DFT results

thiospinel copper cobalt sulfide, biaxial ε∥ = +0.8%, (001) plane / PBE / theoretical density: 4.789 g cm⁻³ / mean nearest-neighbour (NN) spacing: 2.256 angstrom / distance from sulfur to the closest atom in its first coordination shell: 2.253 angstrom / largest S–ligand distance in the first coordination shell: 2.275 angstrom / strain component in the direction normal to (001): -0.754 % [observed: unstrained CuCo2S4 (carrollite, Fd-3m): density 4.84 g/cm³]
HfO2 (space group P42/nmc), at 10 GPa / PBE / average electronic part of the relative permittivity: 5.072 [observed: HfO2 (phase not stated) at ambient pressure: electronic permittivity 4 (from refractive index squared)]
Sr2TiRuO6 (space group P4/mmm) / MACE-MPA-0 (machine-learned potential) / E_f: -2.61 eV/atom
Ba2La2MnO6 (space group I4/mmm) / PET-OMat-S (machine-learned potential) / bulk elastic modulus: 76 GPa
BaCaNb2O6 (space group P4/mmm) / PBEsol / frequency of the lowest Γ-point optical mode (negative values denote imaginary frequencies): -82.98 cm⁻¹
Cd3In2GeO8 (space group Cm), with the lattice vectors of Cd3In2SiO8 / LDA (remark: doubtful: the gap is so narrow that the bands may be crossed or inverted) / calculated direct gap Eg,dir: 0.094 eV
CsCl-type ruthenium monosilicide (space group Pm-3m) / RPBE / D(E) averaged from about 0.2 eV below to about 0.2 eV above EF: 0.132 states/eV per atom
AgBP2S6, two-dimensional crystal, +1.5% in-plane biaxial strain / r2SCAN+rVV10 / frequency of the lowest Γ-point optical mode (negative values denote imaginary frequencies): 40.32 cm⁻¹
RuNiGe2 (space group P4/mmm), strained +3.6% in shear between [110] and [001] / r²SCAN / calculated electronic band gap: 0.00 eV
SrSnPb2 (space group P4/mmm), at 1.5 GPa / r²SCAN / length of lattice vector a: 4.906 angstrom / unit cell dimension c: 4.894 angstrom / theoretical density: 8.751 g cm⁻³ / mean nearest-neighbour (NN) spacing: 3.465 angstrom / distance from lead to the closest atom in its first coordination shell: 3.465 angstrom / largest Pb–ligand distance in the first coordination shell: 3.469 angstrom
Ga8P3NAs4 (space group R3m), biaxial ε∥ = +1.5%, (0001) plane / PBE (remark: doubtful: it includes the strain energy of another functional's geometry) / elastic strain energy: -4.869 meV per atom
LiSiNO (space group Pca2_1), uniaxial strain ε = -2.4% along [010] / PBE+D3 / directionally averaged hole effective mass (harmonic mean): 2.238 mₑ
ZnSnCSe (space group I2_12_12_1), uniaxial strain ε = -1.5% along [010] / PBE+D3 / elastic strain energy: 0.900 meV per atom / tension-positive uniaxial stress: -0.987 GPa
ZrTiGe2S8 (space group Immm) / SCAN (remark: doubtful: it includes the strain energy of another functional's geometry) / E_f: -0.79 eV/atom
BaNi2Si2O7 (space group Cmcm) / PBE+U / length of lattice vector a: 12.84 angstrom / b: 7.280 angstrom / unit cell dimension c: 7.127 angstrom
WVSe2Te2 (space group P-6m2) / rev-vdW-DF2 / E_f: -0.39 eV/atom
InGa7Se8 (space group P3m1) / PET-OMAD-S+D3(BJ) (machine-learned potential) / Hill shear modulus: 22.33 GPa / aggregate Young's modulus Y (VRH): 55.99 GPa / stiffness matrix element C11: 91.49 GPa / stiffness matrix element C12: 29.68 GPa / stiffness matrix element C13: 15.27 GPa / stiffness matrix element C33: 53.74 GPa
barium titanate (space group Pm-3m), with the lattice vectors of SrTiO3 / B3LYP / calculated direct gap Eg,dir: 3.641 eV [observed: unstrained BaTiO3 (Pm-3m): band gap 3.41 eV (thermal gap from high-temperature equilibrium conductivity (above 600 C), conductivity minimum vs PO2)]
Sn2MgO3 (space group P4/nmm), biaxial ε∥ = -2.25%, (001) plane / rev-vdW-DF2 / length of lattice vector a: 3.828 angstrom / unit cell dimension c: 14.09 angstrom / theoretical density: 4.982 g cm⁻³ / mean nearest-neighbour (NN) spacing: 2.140 angstrom / distance from magnesium to the closest atom in its first coordination shell: 1.933 angstrom / largest Mg–ligand distance in the first coordination shell: 1.933 angstrom
Ga3AlN4 (space group P-43m), biaxial ε∥ = +3%, (110) plane / PBE / elastic strain energy: 24.99 meV per atom / mean biaxial stress (tension positive): 11.01 GPa
titanium orthosilicate (space group Pmc2_1) / PBE / bulk elastic modulus: 30 GPa
TiFeO3 (space group R3c) / mBJ / largest local spin magnetic moment μ_spin: 3.656 Bohr magnetons [observed: TiFeO3 (ilmenite, R-3): ordered moment 4 μB (for Fe)]
Zn3Sc2O6 (space group R3m) / SevenNet-l3i5 (machine-learned potential) (remark: without LO-TO splitting) / maximum zone-center phonon frequency (no LO-TO splitting): 646 cm⁻¹
cubic CsPbBr3 (space group Pm-3m), +5.4% shear strain between [110] and [001] / PBE / elastic strain energy: 1.688 meV per atom / stress in shear: 0.239 GPa